Simulation summary

- imidazole adsorbed on W(110), with half a layer of O in threefold hollows (2×1), coverage 0.88 per nm², intact: r2SCAN+rVV10 (remark: at best metastable, as a reacted form is lower in r2SCAN+rVV10) shortest bond from adsorbate N to surface W 2.25 Å, largest change in C-N bond length on adsorption -0.019 Å
- a-Al<sub>2</sub>O<sub>3</sub>/(-201) β-Ga<sub>2</sub>O<sub>3</sub> heterostructure, O atom (bonded to 4 Al at 1.92 to 1.98 Å; 3.5 Å into the amorphous Al2O3 from the interface) in a stack: PBEsol ΔSCF on HSE06 geometries (remark: atoms' shifts narrowly missed their lab check; one small model of the interface; the glass has partly ordered; includes this model's interface dipole) core-level O 1s binding-energy shift (relative to the mean line inside the β-Ga2O3) -0.42 eV, initial-state part of the O 1s shift (relative to the mean line inside the β-Ga2O3) -1.25 eV, final-state (screening) part of the O 1s shift (relative to the mean line inside the β-Ga2O3) 0.83 eV